Compound  System  Method  Remark  Result
dried amorphous SiO2, with strained, exposed Si and 1.4 free OH per nm²  reaction HfCp(NMe2)3 → Hf(C5H5)(NMe2)2* + NMe2* (opening one of the surface's Si-O bonds; HfCp(NMe2)3 = (cyclopentadienyl)tris(dimethylamido)hafnium), 1.45 nm² cell  ωB97M-V//r²SCAN+rVV10  r2SCAN+rVV10 missed its lab check on barriers; a lower path may exist; an unconfirmed saddle; one patch of a glass that a learned potential made; the slab has a lower form  transition-state energy referenced to the reactants at infinite separation -2.48 eV
non-crystalline Si₃N₄ with 4.3 surface NH₂ and 4.3 surface NH per square nanometer  reaction [C4H7O2]* + HfCl4 → Cl* + [C4H7O2]HfCl3 at a full inhibitor layer of butanoic acid (bound by nPrCOOH + NH2* → C4H7O2* + NH3; 4.3 per nm²), 1.16 nm² cell  r²SCAN+rVV10  not checked against measurements; a higher saddle may lie on the way; an unconfirmed saddle; its edge-sharing tetrahedra may be unusually reactive; one patch of a glass that a learned potential made; the slab has a lower form  transition-state energy referenced to the reactants at infinite separation 1.74 eV; reaction barrier from the adsorbed state 2.94 eV
Si₃₂P₄O₇₄ model of phosphosilicate glass with one phosphorus atom per eight silicon atoms  reaction P-O + HCl → P-Cl + H-O of one molecule with one P-O bond, at one 1.56 Å bond picked as typical, with the attacked P bonded to 4 O, and the leaving O to 1 P and 1 Si at an angle of 144° to the bond  r²SCAN+rVV10  barely checked against measurements; the glass is a bond-switching model; other bonds change too; probably about 0.2 eV too low, to judge by coupled cluster on molecules; the highest of 2 saddles; a higher saddle may lie on the way  TS energy (relative to the isolated molecule and bare glass) 2.24 eV; ΔE‡ relative to the molecule's lowest minimum beside the bond 2.72 eV
hydrogenated a-SiC containing 42 atom % H (Si₄₀C₄₄H₆₀ supercell)  reaction Si-H + HCl → Si-Cl + H2 of one molecule with one Si-H bond, at one 1.49 Å bond picked for a low transition state, with the attacked Si bonded to 1 H and 3 C, and the leaving H to 1 Si  PBE0-D3(BJ) on r²SCAN+rVV10 geometries  barely checked against measurements; the glass is a bond-switching model; probably about 0.2 eV too low, to judge by coupled cluster on molecules  TS energy (relative to the isolated molecule and bare glass) 0.73 eV; ΔE‡ relative to the molecule's lowest minimum beside the bond 0.92 eV
non-crystalline Si₄O₅N₂  reaction Si-N + H2O → Si-OH + H-N of one molecule with one Si-N bond, lowest found in a search over such bonds  r²SCAN on r²SCAN+rVV10 geometries  barely checked against measurements; a learned potential made the glass; probably about 0.2 eV too low, to judge by coupled cluster on molecules; the attacked bond doesn't fully break  TS energy (relative to the isolated molecule and bare glass) 0.17 eV
amorphous Al2O3 with 7.2 OH per nm²  reaction [C8H17S]* + MoCl5 → Cl* + [C8H17S]MoCl4 at a full inhibitor layer of 1-octanethiol (bound by OctSH + OH* → C8H17S* + H2O; 4.5 per nm²), less one molecule per cell,, 1.11 nm² cell  optB88-vdW//r²SCAN+rVV10  not checked against measurements; from a constrained structure, not a true saddle; one patch of a glass that a learned potential made; the slab has a lower form; the true top may be higher  transition-state energy referenced to the reactants at infinite separation -0.66 eV; reaction barrier from the adsorbed state 0.66 eV
pristine W(110)  reaction HfCp2Cl2 → Hf(C5H5)2Cl* + Cl* (HfCp2Cl2 = dichlorobis(cyclopentadienyl)hafnium) at a full inhibitor layer of acetylacetone (enol) (bound by Hacac → C5H7O2* + ½ H2; 2.7 per nm²), 1.48 nm² cell  r²SCAN+rVV10  not checked against measurements; other bonds change too; the inhibitors move aside, over an unknown barrier  transition-state energy referenced to the reactants at infinite separation -0.02 eV; reaction barrier from the adsorbed state 0.52 eV
hydrogenated amorphous silicon carbonitride (a-SiCN:H, 21 at.% H, Si₄₆N₃₂C₂₆H₂₈ cell)  reaction Si-N + H2O → Si-OH + H-N of one molecule with one Si-N bond, at one 1.79 Å bond picked as typical, with the attacked Si bonded to 3 N and 1 C, and the leaving N to 3 Si at angles of 116° and 120° to the bond  r²SCAN+rVV10  barely checked against measurements; the glass is a bond-switching model; this glass's gap and easiest reactions may be those of defects; probably about 0.2 eV too low, to judge by coupled cluster on molecules; the attacked bond doesn't fully break; a higher saddle may lie on the way  TS energy (relative to the isolated molecule and bare glass) 1.41 eV; ΔE‡ relative to the molecule's lowest minimum beside the bond 1.99 eV
clean (001) surface of C54-TiSi₂  reaction HfCl4 → HfCl3* + Cl* at a full inhibitor layer of butylphosphonic acid (bound by BuPO3H2 → PC4H10O3* + H*; 3.8 per nm²), less one molecule per cell,, 1.57 nm² cell  rev-vdW-DF2//r²SCAN+rVV10  not checked against measurements; an unconfirmed saddle; other bonds change too; the slab has a lower form  transition-state energy referenced to the reactants at infinite separation -1.38 eV; reaction barrier from the adsorbed state 0.30 eV; change in transition-state energy due to the inhibitor (inhibited − uninhibited, most favorable site on each) 1.83 eV
amorphous TiO2  reaction Ti-O + H2 → Ti-H + H-O of one molecule with one Ti-O bond, at one 1.92 Å bond picked as typical, with the attacked Ti bonded to 6 O, and the leaving O to 3 Ti at angles of 97° and 155° to the bond  r²SCAN+rVV10  barely checked against measurements; a learned potential made the glass; other bonds change too; probably about 0.2 eV too low, to judge by coupled cluster on molecules; the search is unsure in glasses with a metal; reducing the cations instead may be far more favourable; the attacked bond doesn't fully break  TS energy (relative to the isolated molecule and bare glass) 2.07 eV; ΔE‡ relative to the molecule's lowest minimum beside the bond 1.40 eV
pristine Pt(111)  reaction [C4H9S]* + Ru(tmm)(CO)3 → [C4H9S]Ru(tmm)(CO)2* + CO (Ru(tmm)(CO)3 = tricarbonyl(trimethylenemethane)ruthenium) at a full inhibitor layer of butanethiol (bound by BuSH → C4H9S* + ½ H2; 5.4 per nm²), less one molecule per cell,, 1.67 nm² cell  r²SCAN+rVV10  not checked against measurements; from a constrained structure, not a true saddle; the true top may be higher  transition-state energy referenced to the reactants at infinite separation 2.11 eV; reaction barrier from the adsorbed state 2.68 eV
hydroxylated monoclinic ZrO₂(-111) with 4.5 bridging OH nm⁻²  reaction O-H* + HfCp2Me2 → O-Hf(C5H5)Me2* + CpH (HfCp2Me2 = bis(cyclopentadienyl)dimethylhafnium), 1.33 nm² cell  r²SCAN+rVV10  this method missed its lab check on barriers; a lower path may exist  transition-state energy referenced to the reactants at infinite separation -0.33 eV
clean NiSi(010) (Pnma setting, b the shortest axis)  reaction HfCl4 → HfCl3* + Cl* at a full inhibitor layer of (dimethylamino)trimethylsilane (bound by SiMe3(NMe2) → SiC5H14N* + ½ H2; 0.9 per nm²), 1.13 nm² cell  optB88-vdW//r²SCAN+rVV10  not checked against measurements; the slab has a lower form  transition-state energy referenced to the reactants at infinite separation -1.07 eV; reaction barrier from the adsorbed state 0.41 eV; change in transition-state energy due to the inhibitor (inhibited − uninhibited, most favorable site on each) 0.19 eV; final-state energy with products adsorbed, relative to reactants at infinite separation -1.46 eV
pristine Mo(110)  reaction Mo(C6H6)2 → C12H11Mo* + H* (by C-H scission) at a full inhibitor layer of acetic acid (bound by AcOH → C2H3O* + O* + ½ H2; 3.9 per nm²), 1.54 nm² cell  rev-vdW-DF2//r²SCAN+rVV10  not checked against measurements; a structure isn't fully relaxed; the top may be a constrained point on the way into the layer  transition-state energy referenced to the reactants at infinite separation 1.57 eV; change in transition-state energy due to the inhibitor (inhibited − uninhibited, most favorable site on each) 4.50 eV
amorphous HfSiO4  reaction Hf-O + H2 → Hf-H + H-O of one molecule with one Hf-O bond, mean over 3 typical bonds  rev-vdW-DF2 on r²SCAN+rVV10 geometries  barely checked against measurements; a learned potential made the glass; probably about 0.2 eV too low, to judge by coupled cluster on molecules; the search is unsure in glasses with a metal; at some sites the attacked bond doesn't fully break  TS energy (relative to the isolated molecule and bare glass) 1.93 eV
amorphous Si₂N₂O functionalized with NH₂ at 1.7/nm², OH at 3.4/nm² and NH at 3.4/nm²  reaction N-H* + SiHCl3 → N-SiHCl2* + HCl, 1.18 nm² cell  optB88-vdW//r²SCAN+rVV10  r2SCAN+rVV10 missed its lab check on barriers; its edge-sharing tetrahedra may be unusually reactive; one patch of a glass that a learned potential made; the slab has a lower form  transition-state energy referenced to the reactants at infinite separation -0.10 eV
pristine Ru(0001)  reaction [C6H5N]H* + SiH(NMe2)3 → [C6H5N]SiH(NMe2)2* + HNMe2 (SiH(NMe2)3 = tris(dimethylamino)silane) at a full inhibitor layer of aniline (bound by aniline → C6H6N* + ½ H2; 1.9 per nm²), 1.57 nm² cell  optB88-vdW//r²SCAN+rVV10  not checked against measurements  transition-state energy referenced to the reactants at infinite separation 0.30 eV; reaction barrier from the adsorbed state 1.36 eV
non-crystalline SrTiO₃  reaction Sr-O + H2O → Sr-OH + H-O of one molecule with one Sr-O bond, at one 2.63 Å bond picked for a low transition state, with the attacked Sr bonded to 7 O, and the leaving O to 1 Ti and 3 Sr at angles of 90°, 118° and 145° to the bond  rev-vdW-DF2 on r²SCAN+rVV10 geometries  barely checked against measurements; a learned potential made the glass; other bonds change too; probably about 0.2 eV too low, to judge by coupled cluster on molecules; the search is unsure in glasses with a metal; the attacked bond doesn't fully break  TS energy (relative to the isolated molecule and bare glass) -0.90 eV
amorphous organosilicate dielectric (SiCOH) containing one -CH3 group per silicon atom (simulated as Si₂₂C₂₂O₃₃H₆₆)  reaction Si-O + HBr → Si-Br + H-O of one molecule with one Si-O bond, at one 1.63 Å bond picked as typical, with the attacked Si bonded to 3 O and 1 C, and the leaving O to 2 Si at an angle of 148° to the bond  r²SCAN on r²SCAN+rVV10 geometries  barely checked against measurements; the glass is a bond-switching model; probably about 0.2 eV too low, to judge by coupled cluster on molecules  TS energy (relative to the isolated molecule and bare glass) 1.50 eV; ΔE‡ relative to the molecule's lowest minimum beside the bond 1.45 eV
pristine Cu(111)  reaction [C6H13S]* + Ru(EtCp)2 → EtCp* + [C6H13S]Ru(EtCp) (Ru(EtCp)2 = bis(ethylcyclopentadienyl)ruthenium) at a full inhibitor layer of hexanethiol (bound by HexSH → C6H13S* + ½ H2; 6.1 per nm²), 1.48 nm² cell  optB88-vdW//r²SCAN+rVV10  not checked against measurements; a structure isn't fully relaxed; an inhibitor lifts off the surface, over an unknown barrier; from a constrained structure, not a true saddle; its electronic state is in doubt  transition-state energy referenced to the reactants at infinite separation 6.00 eV; reaction barrier from the adsorbed state 6.58 eV
amorphous SiOₓ with x = 1.75 (modelled as Si40O70)  reaction Si-Si + HF → Si-F + H-Si of one molecule with one Si-Si bond, lowest found in a search over such bonds  r²SCAN on r²SCAN+rVV10 geometries  barely checked against measurements; the glass is a bond-switching model; probably about 0.2 eV too low, to judge by coupled cluster on molecules; a higher saddle may lie on the way  TS energy (relative to the isolated molecule and bare glass) 1.13 eV
AlN(0001) with 3/4 ML NH₂ and 1/4 ML NH₃ on the top-layer Al atoms  reaction Ru(PhEt)(Et-chd) → Ru(PhEt)* + Et-chd (Ru(PhEt)(Et-chd) = (1-ethyl-1,4-cyclohexadiene)(ethylbenzene)ruthenium), 1.00 nm² cell  rev-vdW-DF2//r²SCAN+rVV10  r2SCAN+rVV10 missed its lab check on barriers; a lower path may exist; from a constrained structure, not a true saddle; the polar slab has an unscreened field  transition-state energy referenced to the reactants at infinite separation 1.36 eV
hydrogenated amorphous silicon carbonitride (a-SiCN:H, 39 at.% H, Si₃₆N₂₂C₂₈H₅₄ cell)  reaction Si-N + H2O → Si-OH + H-N of one molecule with one Si-N bond, at one 1.79 Å bond picked for a low product, with the attacked Si bonded to 4 N, and the leaving N to 3 Si at angles of 112° and 127° to the bond  r²SCAN+rVV10  barely checked against measurements; the glass is a bond-switching model; probably about 0.2 eV too low, to judge by coupled cluster on molecules  TS energy (relative to the isolated molecule and bare glass) 2.18 eV; ΔE‡ relative to the molecule's lowest minimum beside the bond 1.08 eV
pristine Co(0001)  reaction Ru(tmm)(CO)3 → Ru(tmm)(CO)2* + CO* (Ru(tmm)(CO)3 = tricarbonyl(trimethylenemethane)ruthenium) at a full inhibitor layer of acetylacetone (enol) (bound by Hacac → C5H7O2* + ½ H2; 2.7 per nm²), 1.47 nm² cell  optB88-vdW//r²SCAN+rVV10  not checked against measurements; from a constrained structure, not a true saddle; the inhibitors move aside, over an unknown barrier  transition-state energy referenced to the reactants at infinite separation 0.89 eV; reaction barrier from the adsorbed state 1.52 eV; change in transition-state energy due to the inhibitor (inhibited − uninhibited, most favorable site on each) 3.12 eV